Computed values

| Compound | Symmetry | Case | experiment | Functional | Result |
|---|---|---|---|---|---|
| PSF3 (trifluorophosphine sulfide) | #160 | - | - | r²SCAN+D4 | density 1.82 g/cm³; energy above competing phases 22 meV/atom |
| FeBeB | Pnma | no spin | - | r2SCAN | density 5.68 g/cm³; cohesive energy 5.07 eV/atom; states at Fermi level 0.63 per eV per atom |
| SnMgLi2 | #194 | - | - | PBE | density 2.97 g/cm³; energy above competing phases 38 meV/atom; cohesive energy 2.29 eV/atom; states at Fermi level 0.08 per eV per atom |
| Re4SrP2 | #65 | - | - | r2SCAN | density 12.55 g/cm³; energy above competing phases -2 meV/atom; cohesive energy 6.02 eV/atom; states at Fermi level 0.42 per eV per atom |
| TaCaN2 | #166 | - | - | PBE | density 8.50 g/cm³; energy above competing phases 9 meV/atom; cohesive energy 6.37 eV/atom; states at Fermi level 0.32 per eV per atom |
| FeZn3Se4 | #115 | - | - | r2SCAN | density 5.19 g/cm³; energy above competing phases 33 meV/atom; cohesive energy 3.11 eV/atom |
| LaCoB | P4/nmm | - | - | r²SCAN+rVV10 | density 6.51 g/cm³; energy above competing phases -2 meV/atom; cohesive energy 5.54 eV/atom; states at Fermi level 0.51 per eV per atom |
| NbFeLi3O5 | #1 | - | - | r²SCAN+U | density 4.45 g/cm³; energy above competing phases 34 meV/atom |
| Mn16O31 | #42 | - | - | r²SCAN+U | density 5.09 g/cm³; energy above competing phases 36 meV/atom |
| GeTe2O6 | #147 | - | - | PBE | density 4.16 g/cm³; energy above competing phases 144 meV/atom; cohesive energy 4.09 eV/atom |
| Ga4Ru7Fe4Mn | #215 | - | - | r2SCAN | density 9.89 g/cm³; energy above competing phases 14 meV/atom; cohesive energy 5.06 eV/atom; states at Fermi level 0.52 per eV per atom |
| ReTeSe | #216 | - | - | r2SCAN | density 9.58 g/cm³; cohesive energy 4.42 eV/atom |
| Al5Co2Y | #71 | - | - | r2SCAN | density 4.41 g/cm³; cohesive energy 4.38 eV/atom; states at Fermi level 0.541 per eV per atom |
| ReVSc | #63 | - | - | r2SCAN | density 9.24 g/cm³; energy above competing phases 81 meV/atom; cohesive energy 5.62 eV/atom; states at Fermi level 1.07 per eV per atom |
| FeMoNb4B2 | #140 | - | - | r2SCAN | density 8.18 g/cm³; energy above competing phases 98 meV/atom; cohesive energy 6.43 eV/atom; states at Fermi level 0.59 per eV per atom |
| cubic AlPt3 | - | - | AlPt3 (phase not stated): density 17.453 g/cm³ (X-ray) | r2SCAN | density 17.28 g/cm³; energy above competing phases 17 meV/atom; cohesive energy 5.88 eV/atom; states at Fermi level 0.69 per eV per atom |
| K2PbO3 (potassium metaplumbate) | #12 | - | - | r2SCAN | density 5.66 g/cm³; energy above competing phases -69 meV/atom; cohesive energy 3.57 eV/atom |
| CaI2 (calcium diiodide) | #164 | - | density 3.96 g/cm³ (hexagonal), cohesive energy 221.3 kcal/mol | r²SCAN+rVV10 | density 4.05 g/cm³; cohesive energy 3.56 eV/atom |
| AgLuTe2 | #164 | - | AgLuTe2 (trigonal, CuScS2 type, P3m1): density 8.06 g/cm³ (X-ray) | r²SCAN+rVV10 | density 8.07 g/cm³; energy above competing phases 9 meV/atom; cohesive energy 4.16 eV/atom |
| Rh6SrAs4 | #139 | - | - | r2SCAN | density 8.73 g/cm³; energy above competing phases -4 meV/atom; cohesive energy 4.87 eV/atom; states at Fermi level 0.31 per eV per atom |
| BePO2F3 | #24 | - | - | r2SCAN | density 1.87 g/cm³; energy above competing phases -26 meV/atom; cohesive energy 5.12 eV/atom |
| Ba2TiReO6 | R-3m | - | - | r2SCAN | density 7.31 g/cm³; energy above competing phases 61 meV/atom; cohesive energy 6.15 eV/atom |
| Ni2NaAs2 | #139 | - | - | r2SCAN | density 6.00 g/cm³; cohesive energy 3.62 eV/atom; states at Fermi level 0.55 per eV per atom |
| Be2PtPd | #139 | - | - | PBEsol | density 11.97 g/cm³; states at Fermi level 0.26 per eV per atom |
| TiCr2La2BaO9 | #164 | - | - | r²SCAN+U | density 6.55 g/cm³; energy above competing phases 34 meV/atom |
| Mn2KAsS | #65 | - | - | r2SCAN | density 3.69 g/cm³; energy above competing phases 6 meV/atom; cohesive energy 3.57 eV/atom |
| Na2WO4 | Fd-3m | - | - | r2SCAN | density 5.20 g/cm³; cohesive energy 5.41 eV/atom |
| CoZrCaSi | #129 | - | - | PBE | density 4.22 g/cm³; energy above competing phases 85 meV/atom; cohesive energy 4.99 eV/atom; states at Fermi level 1.05 per eV per atom |
| ReTeCl | #2 | - | - | r²SCAN+rVV10 | density 7.52 g/cm³; energy above competing phases -2 meV/atom; cohesive energy 4.46 eV/atom |
| GaCl | Cmcm | - | - | r²SCAN+rVV10 | density 3.69 g/cm³; energy above competing phases 157 meV/atom; cohesive energy 2.96 eV/atom |
| TcCoO3 | #148 | - | - | r²SCAN+U | density 6.32 g/cm³; energy above competing phases 19 meV/atom |
| Co2NaO4H | #164 | - | - | r2SCAN | density 5.08 g/cm³; energy above competing phases 2 meV/atom; cohesive energy 4.44 eV/atom |